DFT results

Within r2SCAN+rVV10, H2O adsorbed on bare monoclinic ZrO2(001) (coverage 0.93 per nm², reacted: split into OH (on Zr) and H (on O), 1 O-H bond opened) (remark: the surface is metastable, as it has a lower form; other products may be lower) is found to have a reaction energy for chemisorption from the gas, with reaction at the surface (negative = exothermic) of -2.47 eV. Within r2SCAN meta-GGA, O_i in a-In-Ga-Zn-O (In:Ga:Zn = 5:1:6) (at a site where it rests at charge 0 as a peroxide ion, with O bonded to In at 2.17 Å, Zn at 2.21 Å, In at 2.55 Å, and O bonded to In at 2.13 Å, In at 2.38 Å, In at 2.41 Å) (remark: a learned potential made the glass; not checked against measurements, and a related check on crystals missed; the RPA puts such levels lower in energy; one site in one model; in a larger cell the conduction band may take its electrons) is found to have a transition level (0/2-) below Ec of 0.39 eV. Within RPBE//rev-vdW-DF2, the formation of IrF5* and SiCl3F* from IrF6* and SiCl3* on the Si-terminated (011) facet of IrSi (unit cell with b < a < c) (remark: only an estimate, as no saddle converged; further bonds break past the saddle) is found to have a reaction barrier referenced to the separately adsorbed reactants of 0.59 eV. Interstitial O in zinc-blende GaAs (F-43m) (charge -2) was studied in r2SCAN meta-GGA (remark: such values missed their lab check; one k-point can split like atoms by about 0.3 eV), where its average change in arsenic 3d binding energy from its perfect-crystal value for 6 atoms 3.0 Å from the defect center (initial-state approximation) equals -0.69 eV. the gas-phase ion-pair formation e⁻ + InH2(hmds) → InH(hmds)⁺ + H⁻ + e⁻ (hmds: bis(trimethylsilyl)amido) was studied in PBE0-D3(BJ)//ωB97X-D3(BJ) (remark: not checked against measurements), where its thermochemical threshold at 0 K equals 8.12 eV. the gas-phase dissociation InCl(OtBu) → InCl + OtBu was studied in B2GP-PLYP-D3(BJ)//ωB97X-D3(BJ) (remark: not checked against measurements), where its bond strength (BDE, 0 K) equals 1.20 eV. platinum cluster (n = 6) on a bare TiN(111) substrate with an titanium-terminated surface (lowest-energy isomer identified, without surface reaction) was studied in r2SCAN+rVV10 (remark: this method missed its lab check; a larger cell may hold a lower, longer shape; the slab's magnetism may be an artefact; a cluster came too near its periodic image), where its per-atom dissociation energy of the supported cluster into isolated adatoms equals 0.17 eV, its energy cost of splitting off one atom as an isolated adatom equals 0.15 eV, its formation energy per atom with respect to bulk metal equals -1.18 eV, its cluster binding energy per atom with respect to atoms in vacuum (> 0 if bound) equals 7.29 eV, its dissociation energy into adsorbed 4-atom and 2-atom clusters equals 0.34 eV and its dissociation energy into adsorbed 3-atom and 3-atom clusters equals 0.42 eV. Within rev-vdW-DF2, CH2C(C)NH2(ads) → CHC(C)NH2(ads) + H(ads) on the Co(0001) surface is found to have a C-H bond length in the transition state (breaking bond) of 1.65 Å, a magnitude of the imaginary frequency at the transition state in the rigid-slab approximation of 825 cm^-1, a q_Bader(ads) at the TS of -0.78 e and a ZPE correction to Ea,fwd of -0.14 eV. Within r2SCAN+rVV10, Al(NMe2)3 adsorbed on bare cubic TaN(100), distorted (adsorbed as the whole molecule, 0.65 per square nanometre) (remark: the thin slab distorts; the surface is metastable, as it has a lower form) is found to have a net charge of the adsorbed species by Bader partitioning of 0.11 e and a ΔWF on adsorption of -0.41 eV. MeOH adsorbed on bare bixbyite In2O3(111) (coverage 0.56 per nm², intact) was studied in ωB97M-V//r2SCAN+rVV10, where its Ead (negative values indicate attraction to the surface) equals -1.10 eV. Within r2SCAN meta-GGA, a substitutional F impurity at the O site (F_O) in sinoite (disilicon dinitride oxide) (q = -1) is found to have a net atomic charge from Bader analysis for one Si atom 1.3 Å from the center of the defect of 2.54 e, a net atomic charge from Bader analysis for one Si atom 1.8 Å from the center of the defect of 2.16 e, a net atomic charge from Bader analysis for one N atom 2.4 Å from the center of the defect of -2.28 e, a net atomic charge from Bader analysis for one N atom 2.5 Å from the center of the defect of -2.29 e, a net atomic charge from Bader analysis for one N atom 2.6 Å from the center of the defect of -2.29 e and a net atomic charge from Bader analysis for one N atom 2.8 Å from the center of the defect of -2.29 e. CH2C(C)CH(ads) → CH2C(C)C(ads) + H(ads) on the Ru(0001) surface was studied in r2SCAN+rVV10//rev-vdW-DF2 (remark: not checked against measurements), where its surface reaction energy ΔE, each adsorbate in its own cell equals 0.14 eV. Within PBEsol ΔSCF on r2SCAN+rVV10 geometries, a C atom (in C3H9Si; bonded to 3 H and Si; C-Si 1.87 Å) of reacted SiMe3Cl (split into C3H9Si (on O) and Cl (on Hf)) on fluorinated monoclinic HfO2(001), with 7.6 bridging F per nm² (coverage 0.95 per nm²) (remark: not checked against measurements; one of several forms of this termination; the surface is metastable, as it has a lower form; other products may be lower) is found to have a C 1s XPS chemical shift vs. C bonded to 3 H and one Si in gas-phase TMCS of -0.54 eV. an isolated pair of neutral Cr and Tc atoms (lowest electronic state found, classical scattering by the repulsive part of the potential, by centre-of-mass energy) was studied in scalar-relativistic ωB97M-V (remark: not checked against measurements), where its transport cross-section σtr at E = 100 eV equals 3.51 Å², its transport cross-section σtr at E = 300 eV equals 2.31 Å², its transport cross-section σtr at E = 1000 eV equals 1.34 Å² and its transport cross-section σtr at E = 3000 eV equals 0.700 Å². a CuInP2S6 monolayer (CuInP2S6-type) (relaxed from a polar start, dipole pointing up) was studied in r2SCAN+rVV10 (remark: this method missed its lab check; another form is lower than the polar one), where its height of the mobile cation above the layer's middle equals 1.361 Å. An In atom (with a share of the trapped electrons; neighbours O at 2.12, 2.16, 2.25, 2.25 and 2.26 Å; nearest metal In at 2.82 Å; 2.38 Å from the defect) at an O vacancy holding one H (charge -1; as H on metal; the missing O was bonded to 3 In and 1 Zn; nearest metals Zn at 1.7 Å, In at 2.1 Å, In at 2.4 Å, In at 2.5 Å and In at 3.5 Å) in amorphous In-Ga-Zn-O (In:Ga:Zn = 3:1:2) was studied in r2SCAN ΔSCF (remark: not checked against measurements; a learned potential made the glass; it may ionize in a larger cell; metals trap two of the electrons, and in HSE06 such forms are almost never as stable as charge +1; without the cell's charged background, about 0.2 eV higher per unit of positive charge), where its XPS chemical shift ΔEb of the In 3d level relative to its mean in the defect-free film equals -0.68 eV. Within PBE0-D3(BJ)//ωB97X-D3(BJ), the gas-phase protolysis SiHCl3 + (CH3)2NNH2 → SiCl3NHN(CH3)2 + H2 (remark: the same calculation in ωB97M-V missed its lab check on activation energies) is found to have an activation enthalpy at 298 K relative to the separated reactants on the singlet surface of 132.6 kJ/mol. the reactant complex (RC) for the addition reaction MoO2Cl2 + H2O → MoO(OH)2Cl2 in the gas phase (S = 0) was studied in r2SCAN-D4//ωB97X-D3(BJ) (remark: not checked against measurements), where its enthalpy minus the summed enthalpies of the isolated reactants, all at 298 K equals -33.7 kJ/mol. Within r2SCAN meta-GGA, the coincidence interface of Rh(111) with N-terminated wurtzite AlN(000-1) (matched at 4:3 surface cells, rotated by 30°, AlN strained by -0.1% and -0.1%) (remark: this method missed its lab check; an idealized interface) is found to have an interfacial work of adhesion of 3.17 J/m2. TiO2 (structure type: anatase) ((100) film at -0.5% biaxial strain, space group Imma, the ideal anatase cell's axes, single domain at 0 K and fixed strain) was studied in DFT (PBEsol) (remark: the same calculation in r2SCAN+rVV10 missed its lab check), where its average static permittivity ⟨εs⟩ equals 51.1, its static k value in the film thickness direction equals 67.2, its static εr (E ∥ a) equals 67.2, its static permittivity εb equals 57.2 and its static permittivity parallel to the c axis equals 28.9. Within one-shot HSE06 on r2SCAN+rVV10 orbitals and geometries, a freestanding (101)-oriented rutile SnO2 (P42/mnm) film 6 cation layers thick (with 1 adsorbed NH3 per face in a 27 Å² surface unit cell) (remark: not checked against measurements; sensitive to the arrangement of H; a one-shot gap may be too wide; the k-mesh can miss a band edge) is found to have a χ (bulk CBM, two-surface average) of 3.32 eV. Within ωB97M-V without VV10//ωB97X-D3(BJ), gaseous Al(NCO)2 (name: bis(isocyanato)aluminium) (remark: not checked against measurements) is found to have a mean static electronic polarizability volume α′ of 11.4 Å³. Within r2SCAN+rVV10, a slab of Pca2_1 HfO2(111) in contact on both sides with the (111) surface of short-circuited platinum electrodes (6 cation planes thick, fcc Pt strained to fit the film, abrupt single-domain model, polarization counted from cubic fluorite, planes counted from the interface that the polarization points away from) (remark: not checked against measurements; an electrode reconstructed) is found to have an average atoms-in-molecules (AIM) charge per cation in cation layer 1 of 2.61 e, an average atoms-in-molecules (AIM) charge per cation in cation layer 2 of 2.66 e, an average atoms-in-molecules (AIM) charge per cation in cation layer 3 of 2.66 e, an average atoms-in-molecules (AIM) charge per cation in cation layer 4 of 2.66 e, an average atoms-in-molecules (AIM) charge per cation in cation layer 5 of 2.66 e and an average atoms-in-molecules (AIM) charge per cation in cation layer 6 of 2.58 e. Cleavage on the (110) plane of ZrC (Fm-3m) (cut between atomic planes 1.67 Å apart, with Zr and C outermost on both sides) was studied in r2SCAN meta-GGA, where its dangling-bond density of the as-cut surface equals 25.5 per nm² and its longitudinal modulus along the plane normal equals 454 GPa.